Simulation summary

crystal, symmetry, theory, remark, heat of formation [eV atom⁻¹]
hexagonal Zr₃Ti₃Ge₂As, P-62m, r²SCAN, -, -0.9
monoclinic SnSi₄Ge₂C₃, Cm, r²SCAN, -, 0.3
Mg2PbSnS4, Pmm2, HSE, -, -1.0
monoclinic Mg₃ZnSi₄O₁₂, C2, GGA-PBEsol, -, -2.7
In2Br4ICl, Cm, r²SCAN+D3(BJ), -, -1.2
tetragonal ordered BaI₀.₅Br₁.₅, P-4m2, PBEsol+D3, -, -2.4
BiAsTe3, Cm, optB86b-vdW, doubtful: it includes the strain energy of another functional's geometry, -0.1
tetragonal LuSb₂O₄Cl, P4/mmm, GGA-PBEsol, -, -2.1
tetragonal Au₅InGe, P4/mmm, DFT-LDA, doubtful: it includes the strain energy of another functional's geometry, 0.0
tetragonal Ba₂MoZnN, P4/mmm, r²SCAN, doubtful, -0.1
TiCoSi, P63mc, AM05, -, -0.8
monoclinic FeCo₂Pt₆Ni₃, C2/m, r²SCAN, -, -0.2
trigonal Zr₃WIn₂C₂, P3m1, DFT-LDA, doubtful: it includes the strain energy of another functional's geometry, -0.6
Sc2Se2Te, Immm, r²SCAN, -, -1.8
Ti3O, R-3c, optB88-vdW, doubtful: it includes the strain energy of another functional's geometry, -1.5
rhombohedral LaScAsTe, R3m, GGA-PBEsol, -, -1.5
rhombohedral ScNbC₂, R-3m, r²SCAN, -, -0.8
monoclinic In₃GaSbPAs₂, Cm, r²SCAN, -, -0.3
monoclinic Al₂Te₂BrI, Cm, optPBE-vdW, -, -0.8
hexagonal MoSnS₂Se₂, P-6m2, rVV10, doubtful: it relaxed to a cell whose proportions differ from the given one's by over 8%, -0.3
hexagonal YCu₂Al₃, P6/mmm, HSE, -, -0.5
LiCa2NTe, P4/mmm, revTPSS, -, -1.2
orthorhombic LaYSc₂Sb₂, Imma, rev-vdW-DF2, doubtful: it includes the strain energy of another functional's geometry, -0.9
trigonal InAl₂As₂Bi, P3m1, r²SCAN, -, -0.3
orthorhombic Ti₂GaP, Cmcm, GGA-PBEsol, -, -0.9
trigonal Y₂N, P-3m1, GGA-PBEsol, -, -1.2
tetragonal Ca₂TiPtO₆, I4/m, DFT-LDA, -, -2.7
tetragonal CaAl₃Zn, I4mm, HSE, doubtful: it includes the strain energy of another functional's geometry, -0.3
Ni6InSb, P-6m2, SevenNet-l3i5 (machine-learned potential), -, -0.1
tetragonal Cr₂Tl, I4/mmm, SCAN, doubtful: it includes the strain energy of another functional's geometry, 0.6
trigonal In₅GaSb₆, P3m1, DFT-LDA, doubtful: it includes the strain energy of another functional's geometry, -0.1
hexagonal Y₃O, P6₃22, SevenNet-0 (machine-learned potential), -, -1.4